Q: What does GGA-PBEsol give for ZrMoSiGe [#25]?
A: The ΘD (elastic) is 404.4 K.

Q: What does DSH+SOC give for InGa6P7 [#160] (+2% isotropic strain within the (0001) plane)?
A: The calculated smallest valence-to-conduction band gap at the same k-point is 1.887 eV.

Q: What does evGW@r2SCAN give for Li3BrICl [#9] (+0.75% isotropic strain within the (100) plane)?
A: The calculated band gap is 7.60 eV.

Task: estimate the HSE result for TiTa3Nb2C6 [#156].
Answer: N(E) within ~0.4 eV of EF 0.267 states/eV per atom

Q: What does PET-MAD-S 1.6 (machine-learned potential) give for Nb4AsP3 [Pmm2] (-1.5% biaxial strain in the (001) plane)?
A: The strain energy Es is 7.093 meV atom⁻¹ and the avg. in-plane stress (+ = tension) is -4.744 GPa.

Q: What does GGA-PBEsol give for Hg2CdSTe2 [#8] (remark: doubtful)?
A: The isotropic average of the lattice thermal conductivity tensor at 300 K is 1.059 W/(m·K) and the direction-averaged lattice contribution to the thermal conductivity at 300 K with every element isotopically pure is 1.062 W/(m·K).

Q: What does r²SCAN give for Ba3B2Ti3O12 [P-62m] (+0.8% biaxial strain in the (0001) plane)?
A: The lowest optical phonon frequency at Γ (imaginary shown as negative) is -111.9 cm^-1, the average electronic part of the relative permittivity is 4.565, the long-wavelength index of refraction (isotropic average) is 2.136 and the birefringence n∥ − n⊥ relative to the optic axis is 0.173.

Task: estimate the HSE result for NaLiSn2Br6 [#146].
Answer: bulk modulus K 8 GPa

Q: What does GGA-PBEsol give for Ge2BiSbSe5 [Cm] (-0.5% uniaxial strain along [100]) (remark: without LO-TO splitting)?
A: The highest optical phonon frequency at Γ is 185 cm^-1.

Task: estimate the r²SCAN result for LaAlSeS [#6].
Answer: low-frequency dielectric constant 28.4

Q: What does rVV10 give for SnMn2S6 [#164]?
A: The net magnetization is 0.66 Bohr magnetons per atom.

Task: estimate the GGA-PBEsol result for HfAu2Mg [#123].
Answer: ΔEf -0.54 eV per atom